- Si dangling bond (backed by three Si) with added O near the interface of SiO2 on Si0.75Ge0.25(001) strained to Si, 0.8 Å into the Si0.75Ge0.25 from interface 2: HISS (remark: one site in one model; the site was built around H, so may be tight; a lower structure may be missing; the passivant also bonds to other atoms; not checked against measurements) oxygen binding energy (positive when bound, relative to the free atom) for a charge-conserving reaction at q = -1 6.10 eV, O binding energy Eb (free-atom reference, EF at the Si0.75Ge0.25 VBM, positive = bound) 5.10 eV, Eb vs. free O atom (EF = Ev + Eg/2 in Si0.75Ge0.25, > 0 if bound) 5.69 eV, O binding energy relative to the gas-phase atom (positive when bound, electron chemical potential at the Si0.75Ge0.25 CBM) 6.10 eV